DFT results

Calculations on Ca2Pd2Cd [Immm, orthorhombic] with r²SCAN yield an E_form of -0.7 eV per atom. Calculations on Hf2Ti3C4 [C2/m, monoclinic] with r²SCAN yield an E_form of -1.0 eV per atom. With PBEsol, we obtain for La2Ni2Zn [Immm, orthorhombic] an E_form of -0.3 eV per atom. With optB86b-vdW, we obtain for AlSe [P63/mmc] an E_form of -0.7 eV per atom.